We ran DFT-PBE on monoclinic Pb₅SnS₄Se₂ in C2/m (-3% uniaxial strain along [010]) and found that its longest Pb bond length in the first coordination shell is 3.080 Å and its strain averaged over the two transverse directions is 0.925 %.
When orthorhombic ordered PbZr₀.₅Ti₀.₅O₃ in Pmm2 (-1.5% biaxial strain in the (100) plane) is calculated with DFT-PBE, the longest Pb bond length in the first coordination shell is 2.639 Å and the (100) out-of-plane strain is 1.185 %.
When orthorhombic SnPbSTe in Pmn2₁ is calculated with rev-vdW-DF2, the longest Pb bond length in the first coordination shell is 2.880 Å.
We ran DFT-PBE on CaPbSn2O6 in Amm2 (at 2 GPa) and found that its longest Pb bond length in the first coordination shell is 2.721 Å and its (V − V_0)/V_0 is -1.567 %.
We ran DFT (r2SCAN) on orthorhombic PbSi₃C₂Ge₂ in Cmm2 (-3% uniaxial strain along [001]) and found that its longest Pb bond length in the first coordination shell is 2.663 Å and its strain averaged over the two transverse directions is 0.861 %.
When Cs2PbO3 in Cmcm (+1% biaxial strain in the (001) plane) is calculated with DFT-PBEsol, the longest Pb bond length in the first coordination shell is 2.197 Å and the (001) out-of-plane strain is -0.461 %.
We ran DFT-PBE on cerussite (PbCO3) in Pnma (+1% biaxial strain in the (001) plane) and found that its longest Pb bond length in the first coordination shell is 2.832 Å and its (001) out-of-plane strain is -1.065 %.
We ran DFT-PBEsol on orthorhombic SrPbTi₂O₆ in Amm2 (-2% biaxial strain in the (001) plane) and found that its longest Pb bond length in the first coordination shell is 2.463 Å and its (001) out-of-plane strain is 6.325 %.